{"compound": "1T-tin diselenide", "method": "r2SCAN meta-GGA", "(S²σ)_max for electron doping along the highest-PF axis (CRTA, τ = 10 fs, T = 600 K) [μW/(cm K²)]": 54.3, "peak thermoelectric power factor (PF) for holes along the most favourable axis at 600 K with a constant relaxation time of 10 fs [μW/(cm K²)]": 53.7, "conductivity effective mass at an electron concentration of 10²⁰ cm⁻³ and 600 K [m₀]": 0.40, "hole conductivity effective mass m*c (p = 10²⁰ cm⁻³, T = 600 K) [m₀]": 1.19, "complexity factor (n-type, 10²⁰ carriers/cm³, 600 K)": 5.9, "p-type Fermi surface complexity factor Nv*K* at 10²⁰ cm⁻³ and 600 K": 4.4}